DFT results

amorphous SiO2 with 4.1 OH per nm², reaction Ru(tmm)(CO)3 → Ru(tmm)(CO)2* + CO (Ru(tmm)(CO)3 = tricarbonyl(trimethylenemethane)ruthenium) at a full inhibitor layer of trimethoxy(propyl)silane (bound by Si(nPr)(OMe)3 + H* → SiC5H13O2* + CH4O; 2.8 per nm²), 1.45 nm² cell / optB88-vdW//r²SCAN+rVV10 (remark: not checked against measurements; a structure isn't fully relaxed; from a constrained structure, not a true saddle; one patch of a glass that a learned potential made; the slab has a lower form) / apparent activation energy relative to the separated reactants 5.88 eV / surface reaction barrier starting from the adsorbed state 6.49 eV / shift of the transition-state energy by the inhibitor, inhibited less uninhibited surface, each at its best site 5.17 eV
amorphous Si3N4 film surface with NH2 and NH site densities of 4.3 and 4.3 nm⁻², respectively, reaction RuO4 → RuO4* (in which the surface's Si-N bond parts) at a full inhibitor layer of benzotriazole (bound by benzotriazole + NH2* → C6H4N3* + NH3; 3.4 per nm²), less one molecule per cell,, surface cell area 1.16 nm² / HSE06-D3(BJ)//r²SCAN+rVV10 (remark: not checked against measurements; from a constrained structure, not a true saddle; its edge-sharing tetrahedra may be unusually reactive; one patch of a glass that a learned potential made; the slab has a lower form) / apparent activation energy relative to the separated reactants 3.24 eV / surface reaction barrier starting from the adsorbed state 3.92 eV / shift of the transition-state energy by the inhibitor, inhibited less uninhibited surface, each at its best site 2.69 eV
bare Ru(0001) slab, reaction [C4H11O3P]* + Ru(dmbd)(CO)3 → [C4H11O3P]Ru(dmbd)(CO)2* + CO (Ru(dmbd)(CO)3 = tricarbonyl(2,3-dimethylbutadiene)ruthenium) at a full inhibitor layer of butylphosphonic acid (bound by BuPO3H2 → PC4H10O3* + ½ H2; 5.7 per nm²), less one molecule per cell,, surface cell area 1.57 nm² / rev-vdW-DF2//r²SCAN+rVV10 (remark: not checked against measurements; a higher saddle may lie on the way; a spectator ligand has slipped on or left its metal; the reference layer relaxed to a lower form) / apparent activation energy relative to the separated reactants 2.78 eV / surface reaction barrier starting from the adsorbed state 3.13 eV
bare TiN(100) slab, reaction [C6H6N]* + Ru(EtCp)2 → EtCp* + [C6H6N]Ru(EtCp) (Ru(EtCp)2 = bis(ethylcyclopentadienyl)ruthenium) at a full inhibitor layer of aniline (bound by aniline → C6H6N* + ½ H2; 4.5 per nm²), surface cell area 1.78 nm² / rev-vdW-DF2//r²SCAN+rVV10 (remark: not checked against measurements; from a constrained structure, not a true saddle) / apparent activation energy relative to the separated reactants 6.58 eV / surface reaction barrier starting from the adsorbed state 7.07 eV
amorphous HfO2 with 6.7 OH per nm², reaction HfCl4 → HfCl3* + Cl* at a full inhibitor layer of bis(dimethylamino)dimethylsilane (bound by SiMe2(NMe2)2 + H* → SiC4H12N* + C2H7N; 1.7 per nm²), 1.19 nm² cell / r²SCAN+rVV10 (remark: not checked against measurements; includes a rearrangement of the surface; one patch of a glass that a learned potential made) / apparent activation energy relative to the separated reactants -1.24 eV / surface reaction barrier starting from the adsorbed state 0.96 eV / shift of the transition-state energy by the inhibitor, inhibited less uninhibited surface, each at its best site 1.03 eV / energy of the adsorbed products relative to the separated reactants -1.35 eV
a-Al2O3 slab with 7.2 surface OH per nm², reaction OctPO3H2 → C8H18O3P* + H* (by O-H scission; OctPO3H2 = octylphosphonic acid), surface cell area 2.22 nm² / ωB97M-V//r²SCAN+rVV10 (remark: r2SCAN+rVV10 missed its lab check on barriers; one patch of a glass that a learned potential made; other bonds change too; the slab has a lower form) / apparent activation energy relative to the separated reactants -2.20 eV
bare W(110), reaction [Cl]* + Hf(NMe2)4 → NMe2* + [Cl]Hf(NMe2)3 (Hf(NMe2)4 = tetrakis(dimethylamido)hafnium) at a full inhibitor layer of trichloro(propyl)silane (bound by Si(nPr)Cl3 → SiC3H7* + 3 Cl*; 1.3 per nm²), 1.48 nm² cell / r²SCAN+rVV10 (remark: not checked against measurements; from a constrained structure, not a true saddle) / apparent activation energy relative to the separated reactants -0.91 eV / surface reaction barrier starting from the adsorbed state 0.65 eV